First-principles data

When the (0001) surface of Mg2CoSn (space group P63/mmc) (8.6 Å film) is calculated with N12, the work function is 2.8 eV.

We ran r2SCAN meta-GGA on HfZr3Si8 (space group Cm) and found that its density is 5.639 g/cm³, its mean distance to the nearest neighbour is 2.564 Å, its lattice constant a is 7.361 Å, its lattice constant b is 7.323 Å, its lattice constant c is 7.621 Å and its β of the conventional cell is 104.0 °.

When Ta2NbV3Ge4 (tantalum niobium vanadium germanide) (space group Amm2) is calculated with PET-OMAD-S (machine-learned potential), the volume is 15 Å³ per atom.

We ran r2SCAN meta-GGA on a (100) thin film of LuFe4Ge2 (lutetium iron germanide) (about 10 Å thick, with Si for the outermost Ge) and found that its density of states within about 0.2 eV of the Fermi level is 0.799 states/eV per atom, its spin polarisation near the Fermi level is -15.79 % and its largest spin moment on one atom is 2.679 μB.